transition-state theory on r2SCAN+rVV10 (no better than guessing on published processes) predicts that the initial uptake of bis(ethylcyclopentadienyl)ruthenium after the inhibitor 3-hexyne (100 Pa; a full layer wherever it stays) on clean Ru(0001) vs. amorphous Al$_{2}$O$_{3}$ with 7.2 OH/nm² (precursor pressure of 10 Pa) (remark: this method missed its lab check on sticking probabilities; first steps on ideal surfaces, not a film's selectivity; one patch of a glass that a learned potential made; the slab has a lower form; this approach missed its lab check on selectivity; uptake on Ru(0001) is rough) has a log10 of the Ru(0001)/Al$_{2}$O$_{3}$ uptake rate ratio at 150 °C of 1.0, a log10 of the Ru(0001)/Al$_{2}$O$_{3}$ uptake rate ratio at 250 °C of 0.8 and a log10 of the Ru(0001)/Al$_{2}$O$_{3}$ uptake rate ratio at 350 °C of 0.9.

transition-state theory on PBE0-D3(BJ) predicts that the gas-phase reaction GaH2(NH2) → GaH + NH3 (remark: not checked against measurements) has a log10 k∞ (s⁻¹) at 200 °C of -14.1, a log10 k∞ (s⁻¹) at 300 °C of -9.3 and a log10 k∞ (s⁻¹) at 400 °C of -5.8.

RPBE//rev-vdW-DF2 predicts that the reaction (Cp)* → cyclo[CCHCHCHCH]* + H* on Mo(321) has an intrinsic activation energy of the surface step, from the adsorbed reactant of 0.68 eV.

hybrid DFT (HSE06) gives near-interfacial V_O defect with one H atom added, a-HfO$_{2}$ on a-InGaZn$_{4}$O$_{7}$ (in the amorphous HfO$_{2}$, 1.0 Å away from interface 1) (remark: one site in one model; the defect moves or rebonds away from this site; a lower structure may be missing; the passivant doesn't stay bonded at the defect; includes a wider rearrangement of the stack; its depth differs with its charge; not checked against measurements) a reaction energy for defect passivation using H$_{2}$ molecules as source or sink of atoms, Fermi level at the middle of the amorphous InGaZn$_{4}$O$_{7}$ band gap (exothermic negative) of -1.62 eV.

ωB97M(2)//PBE0-D3(BJ) predicts that the gas-phase reaction SnCl4(C2H4) → SnCl4 + C2H4 (remark: not checked against measurements; a ligand is only loosely held) has a bond dissociation enthalpy (BDE) at 298 K of 8.0 kJ mol⁻¹.

rev-vdW-DF2//r2SCAN+rVV10 predicts that the reaction SiH3CH3(g) → SiH2CH3* + H* (dissociative adsorption) at the two atoms of one dimer (bare Si and bare Si) on clean Si(001)-2×1, with one As atom just under the site (2.36 nm² cell) (remark: not checked against measurements) has a reaction energy ΔE, separated reactants → product of -1.98 eV.

r2SCAN+rVV10 predicts that the reaction [S]* + SiH2(NEt2)2 → NEt2* + [S]SiH2(NEt2) (SiH2(NEt2)2 = bis(diethylamino)silane) at a full inhibitor layer of butanethiol (bound by BuSH → C4H9* + S* + ½ H2; 2.7 per nm²) on bare W(110) slab (1.48 nm² supercell) (remark: not checked against measurements; from a constrained structure, not a true saddle) has an E$_{TS}$ − E(separated reactants) of 2.28 eV and a reaction barrier from the adsorbed state of 3.20 eV.

DFT (r2SCAN) predicts that the $\mathrm{Sb_{Si}}$-$\mathrm{V_{Si}}$ associate in 4H-SiC (lowest-energy state along the hop path) (remark: a rival form or path lies close; the supercell may bias an open shell's anisotropy; not checked against measurements) has a lowest principal elastic dipole moment at charge -2 and E$_{F}$ = E$_{v}$ (positive sign: defect expands the lattice) of 7.7 eV, an intermediate principal value of the elastic dipole tensor (positive = expansive) for charge state -2, Fermi level at the VBM of 17.5 eV and a maximum principal elastic dipole, charge -2, E$_{F}$ − E$_{VBM}$ = 0 (positive for expansion) of 25.5 eV.

optB88-vdW//rev-vdW-DF2 gives the reaction Ti(CH3)* + H* → Ti* + CH4* on Si-terminated C54-TiSi2(111) (remark: this method puts whole depositions too far uphill) a reaction energy with each species adsorbed separately of -0.02 eV.

rev-vdW-DF2 predicts that Ag_Te defect in a free-standing 2H-MoTe$_{2}$ monolayer (remark: a lower bound, as the guest's own compounds aren't counted; not checked against measurements) has an energy of formation when neutral, molybdenum-rich, taking silver from its fcc crystal of 2.25 eV and an energy of formation when neutral, tellurium-rich, taking silver from its fcc crystal of 2.51 eV.

r2SCAN + transition-state theory predicts that H_i in low-density a-InGaZnO$_{4}$ (ρ = 5.24 g/cm³) (168-atom supercell, sample 3) (remark: a learned potential made the glass; not checked against measurements) has a D(H⁺)/D(D⁺) at 100 °C of 1.2, a D(H⁺)/D(D⁺) at 200 °C of 1.2, a D(H⁺)/D(D⁺) at 300 °C of 1.2 and a D(H⁺)/D(D⁺) at 400 °C of 1.3.

r2SCAN+rVV10 gives the reconstructed fluorinated monoclinic HfO$_{2}$(-111) surface bearing F, after replacement of 3.1 O atoms per nm² with 2 F each (1.31 nm² surface cell) (remark: a rebuilt layer, which a real surface needn't reach) a mean Bader charge of lifted surface Hf bonded to 2 F from the added atoms, before modification of 2.77 e and an average Bader atomic charge after the modification, for lifted surface Hf bonded to 2 of the added F of 2.87 e.